{"formula": "FeO(OH)", "sg": "Pca21, No. 29", "experiment": "FeO(OH) (goethite, Pnma): bulk modulus 126 GPa (298 K, second-order Birch-Murnaghan fit, K' fixed at 4, diamond anvil cell XRD)", "xc": "r2SCAN+U", "bulk elastic modulus [GPa]": 172}
{"formula": "lithium iron oxide (LiFe2O3)", "sg": "P-1, No. 2", "xc": "r2SCAN+U", "atomic volume [Å³ per atom]": 9.5}
{"formula": "kesterite Cu2ZnGeS4", "sg": "I-4, No. 82", "xc": "HSEsol", "net spin moment [μB/atom]": 0.00}
{"formula": "yttrium aluminum oxide (YAlO3)", "sg": "P63cm, No. 185", "xc": "DFT (r2SCAN)", "net spin moment [μB/atom]": 0.00}
{"formula": "D4-ordered AgSbTe2", "experiment": "AgSbTe2 (Fm-3m): density 7.12 g/cm³ (X-ray density)", "xc": "r2SCAN+rVV10", "crystallographic density Dx [g/cm³]": 7.25, "energy above the convex hull of competing phases [meV atom⁻¹]": 9, "E_coh per atom [eV per atom]": 2.84, "electronic density of states at the Fermi level N(EF) [per eV per atom]": 0.21}
{"formula": "Ag3TeO3", "sg": "R-3, No. 148", "xc": "DFT (r2SCAN)", "net spin moment [μB/atom]": 0.00}
{"formula": "cesium sodium copper sulfide (CsNaCuS3)", "sg": "C2, No. 5", "xc": "DFT (r2SCAN)", "atomic volume [Å³ per atom]": 30.0}
{"formula": "sodium strontium gadolinium telluride (NaSr2GdTe4)", "sg": "I-4m2, No. 119", "xc": "r2SCAN+rVV10", "crystallographic density Dx [g/cm³]": 5.28, "E_coh per atom [eV per atom]": 4.15}
{"formula": "cesium lithium scandium bromide (Cs2LiScBr6)", "sg": "P-3m1, No. 164", "xc": "diffusion Monte Carlo on cohesion (with LDA's fixed nodes)", "DMC cohesive energy [eV per atom]": 3.59}
{"formula": "Cs2CaNiF6", "sg": "Fm-3m", "xc": "hybrid DFT (HSE06)", "calculated lowest direct bandgap [eV]": 6.58}
{"formula": "Mn3Be", "sg": "Pm-3n", "xc": "DFT (r2SCAN)", "net spin moment [μB/atom]": 0.00}
{"formula": "antiperovskite Mn4N", "sg": "Pm-3m", "case": "double counting: fixed, kelvin: 600", "xc": "PBEsol+DMFT at 600 K with a fixed double counting, paramagnetic", "DMFT bandgap Eg in the PM phase [eV]": 0.0, "DMFT long-time local moment along one axis in the paramagnetic state, maximum over sites [μB]": 3.3, "highest DMFT-calculated instantaneous local moment along the quantization axis [μB]": 3.56}
{"formula": "scandium cobalt iridium boride (Sc2CoIr5B2)", "sg": "P4/mbm, No. 127", "case": "double counting: fixed, kelvin: 600", "xc": "PBEsol+DMFT at 600 K with a fixed double counting, paramagnetic", "DMFT bandgap Eg in the PM phase [eV]": 0.0, "DMFT mass enhancement": 2.7, "γ_DMFT per f.u. [mJ/(mol K²)]": 45.4, "DMFT long-time local moment along one axis in the paramagnetic state, maximum over sites [μB]": 1.7, "highest DMFT-calculated instantaneous local moment along the quantization axis [μB]": 1.95}
{"formula": "tantalum tungsten cobalt boride (Ta2WCo2B4)", "sg": "C2/m, No. 12", "xc": "DFT-PBE", "net spin moment [μB/atom]": 0.00}
{"formula": "Si4C12ClF15", "sg": "P3, No. 143", "xc": "r2SCAN+rVV10", "net spin moment [μB/atom]": 0.00}
{"formula": "silver iron chloride (AgFeCl6)", "sg": "P2/m, No. 10", "xc": "r2SCAN+U", "net spin moment [μB/atom]": 0.00}
{"formula": "lead europium telluride (PbEuTe2)", "sg": "P4/mmm, No. 123", "xc": "r2SCAN+rVV10", "calculated energy band gap [eV]": 0.20}
{"formula": "Li-Ca-Al compound LiCa2Al", "sg": "Fm-3m, No. 225", "xc": "DFT (r2SCAN)", "crystallographic density Dx [g/cm³]": 1.71, "energy above the convex hull of competing phases [meV atom⁻¹]": -6, "E_coh per atom [eV per atom]": 2.50, "electronic density of states at the Fermi level N(EF) [per eV per atom]": 0.63}
{"formula": "barium iron oxide (Ba2Fe2O5)", "sg": "Imma, No. 74", "xc": "r2SCAN+U", "net spin moment [μB/atom]": 0.00}
{"formula": "LiMo2S4F", "sg": "R3m, No. 160", "xc": "r2SCAN+rVV10", "enthalpy of formation [eV per atom]": -1.51}
{"formula": "cerium uranium oxide (CeU2O6)", "sg": "P3m1, No. 156", "xc": "r2SCAN+U", "crystallographic density Dx [g/cm³]": 9.54}
{"formula": "lanthanum manganese molybdenum oxide (La2MnMoO6)", "sg": "P21/c, No. 14", "xc": "DFT (r2SCAN)", "highest magnetic moment on any atom [μB]": 4.05, "μ_0M_s [T]": 0.27, "energetic preference for ferromagnetism over the lowest-lying alternative ordering [meV per magnetic atom]": -46}
{"formula": "rubidium mercury bromide (RbHg2Br5)", "sg": "P21/m, No. 11", "xc": "r2SCAN+rVV10", "crystallographic density Dx [g/cm³]": 5.65, "energy above the convex hull of competing phases [meV atom⁻¹]": 11, "E_coh per atom [eV per atom]": 2.13}
{"formula": "lithium iron oxide (Li4Fe6O11)", "sg": "C2, No. 5", "xc": "DFT (r2SCAN)", "crystallographic density Dx [g/cm³]": 3.68, "E_coh per atom [eV per atom]": 4.96}